First-principles data

According to PBEsol on HSE06 geometries, the Ga-Hf pair (Ga_Al–Hf_Al) in alpha-alumina (charge 0, spin 1/2, about C3 symmetry, nucleus: O with 3 Al at 1.85 to 2.00 Å and 1 Ga at 1.87 Å, 1.87 Å from the atom with the most spin, mean of 3 alike) (remark: this charge is never the stable one) has an isotropic ¹⁷O HFCC of -41.0 MHz, an anisotropic ¹⁷O hyperfine coupling constant b (A∥ = a + 2b) of -5.01 MHz, a ¹⁷O quadrupole coupling constant of 2.50 MHz and a spin density integrated over the atom's Voronoi cell of 0.032 electrons.
At the r2SCAN on HSE06 geometries level, Cl on O's site next to N on O's site in monoclinic ZrO2 in P21/c (charge +3, spin 1/2, on the O site with 3 Zr at a mean 2.09 Å and the O site with 3 Zr at a mean 2.09 Å, about C1 symmetry, nucleus: O with 1 N at 1.37 Å and 3 Zr at 2.26 to 2.29 Å, 1.37 Å from the atom with the most spin) (remark: in a test radical the isotropic part was over 25% off the all-electron value) shows an isotropic ¹⁷O HFCC of -24.7 MHz and an anisotropic ¹⁷O hyperfine coupling constant b (A∥ = a + 2b) of -23.6 MHz.
At the r2SCAN on HSE06 geometries level, the Ti-H pair (Ti_Hf–H_i) in ferroelectric orthorhombic hafnium oxide (charge -2, spin 1/2, about C1 symmetry, nucleus: O with 2 Hf at 2.02 to 2.12 Å and 1 Ti at 2.12 Å, 2.12 Å from the atom with the most spin) (remark: the electron may be partly the host's own; in a test radical the isotropic part was over 25% off the all-electron value) shows an isotropic ¹⁷O HFCC of -0.35 MHz and an anisotropic ¹⁷O hyperfine coupling constant b (A∥ = a + 2b) of -2.02 MHz.